| Crystal | Theory | Remark | Result |
|---|---|---|---|
| interface between Ru3Re and amorphous SiO2 | r2SCAN | a learned potential made the glass | effective workfunction Φ_eff 4.312 eV; electrode work function (WF) after interface cleavage 4.427 eV; rigid work of separation 0.954 J/m² |
| interface between Ru3W and amorphous HfSiO4 | r2SCAN | a learned potential made the glass; this method failed a lab check: effective work function on HfO₂ | effective workfunction Φ_eff 4.551 eV |
| interface between crystalline CdNb and amorphous ZrO2, with 4.5 interfacial O atoms per nm² | r2SCAN | a learned potential made the glass; this method failed its lab check | effective workfunction Φ_eff 4.003 eV |
| Pt3Si on amorphous HfO2 | r2SCAN | a learned potential made the glass; this method failed a lab check: effective work function on HfO₂ | effective workfunction Φ_eff 4.826 eV |
| interface between AuCd and amorphous HfO2 | r2SCAN | a learned potential made the glass; this method failed a lab check: effective work function on HfO₂ | effective workfunction Φ_eff 4.089 eV |
| MoTi on amorphous ZrO2 | r2SCAN | a learned potential made the glass; this method failed a lab check: effective work function on HfO₂ | effective workfunction Φ_eff 3.839 eV |
| AuSb on amorphous ZrO2 | r2SCAN | a learned potential made the glass; this method failed a lab check: effective work function on HfO₂ | effective workfunction Φ_eff 4.682 eV |
| interface between crystalline W3AlC4 and amorphous HfO2, with 7 interfacial O atoms per nm² | r2SCAN | a learned potential made the glass; this method failed its lab check | effective workfunction Φ_eff 4.279 eV |
| interface between crystalline Mo3WC4 and amorphous HfO2 | r2SCAN | a learned potential made the glass; this method failed its lab check | effective workfunction Φ_eff 4.329 eV |
| interface between BeTl and amorphous HfO2 | r2SCAN | a learned potential made the glass; this method failed a lab check: effective work function on HfO₂ | effective workfunction Φ_eff 3.439 eV |
| Al3Sr on amorphous HfSiO4 | r2SCAN | a learned potential made the glass; this method failed a lab check: effective work function on HfO₂ | effective workfunction Φ_eff 3.758 eV |
| W3Tl on amorphous HfO2 | r2SCAN | a learned potential made the glass; this method failed a lab check: effective work function on HfO₂ | effective workfunction Φ_eff 4.210 eV |